Calculated properties

[PBEsol+DMFT] Co3Cu3Sn2 [Pmmm], -1% uniaxial strain along [010]: maximum long-time d-shell magnetic moment in the paramagnetic phase = 0.756 μB, largest instantaneous d-shell moment m_inst = 1.503 μB, quasiparticle mass enhancement = 2.091
[WC] Ba2CaTaO6 [#12]: average DOS within approximately ±0.2 eV of the Fermi level = 0.934 states/eV per atom
[PET-OMat-S (machine-learned potential)] Ti2CrCoPt2Al2 [Pmmm], +1.5% uniaxial strain along [100]: strain energy E_s = 2.078 meV per atom, tension-positive uniaxial stress = 3.134 GPa
[PET-MAD-S 1.6 (machine-learned potential)] Sr3Zn [#123]: volume = 41.8 Å³ per atom